Computed values

Mg3PCl3 (Pm-3m)
functional: BEEF-vdW
formation energy: -1.48 eV per atom

Pb7S2SeTe4 (R3m)
functional: PBEsol
formation energy: -0.44 eV per atom

calcium thiogallate (Cccm)
functional: PBEsol
formation energy: -1.16 eV per atom

Sn8In2CaSr (C2/m)
functional: PBEsol
formation energy: -0.30 eV per atom

GaCuNaBO4 (I-4)
functional: MACE-MPA-0 (machine-learned potential)
formation energy: -1.77 eV per atom

Ag2Zn3Sr (P6/mmm)
functional: SevenNet-0 (machine-learned potential)
formation energy: -0.23 eV per atom

GeSSe (P21/m)
functional: r²SCAN
remark: doubtful: it includes the strain energy of another functional's geometry
formation energy: -0.22 eV per atom

Mo2W2NbC5 (P3m1)
functional: r²SCAN
formation energy: -0.23 eV per atom

Ru6TiTa (P4/mmm)
functional: HSE06
formation energy: -0.24 eV per atom

AlMoSb (I4mm)
functional: RPA@r²SCAN
formation energy: -0.22 eV per atom

CrTa2Ti (P4/mmm)
functional: RPA@r²SCAN
formation energy: 0.07 eV per atom

Al2In4PSb5 (P3m1)
functional: HSE06
remark: doubtful: it includes the strain energy of another functional's geometry
formation energy: -0.20 eV per atom

MoPbO2 (C2/m)
functional: r²SCAN+rVV10
formation energy: -1.36 eV per atom

ScRu2Ga (Fm-3m)
functional: PBEsol
formation energy: -0.42 eV per atom

VGeS4 (I41md)
functional: MACE-MPA-0 (machine-learned potential)
formation energy: -0.37 eV per atom

Ga5P2As3 (C2)
functional: SOGGA
formation energy: -0.31 eV per atom

Ta2AsP (Cm)
functional: PBEsol
formation energy: -0.82 eV per atom

NbTaAsSb (Pmm2)
functional: PET-OMAD-S (machine-learned potential)
formation energy: -0.37 eV per atom

Sn2MgS2Se (Immm)
functional: LAK
formation energy: -0.68 eV per atom

ZnCaPH (R-3m)
functional: PBEsol
formation energy: -0.74 eV per atom

Ba2SrGa2AsP3 (Cm)
functional: SevenNet-0 (machine-learned potential)
formation energy: -0.90 eV per atom

Sc4BiSb3 (Cmmm)
functional: mBEEF
formation energy: -0.96 eV per atom

distrontium germanide (Fm-3m)
functional: HSE06
formation energy: -0.57 eV per atom

Al6Pt4RhRu (I4/mmm)
functional: LDA
remark: doubtful: it includes the strain energy of another functional's geometry
formation energy: -0.95 eV per atom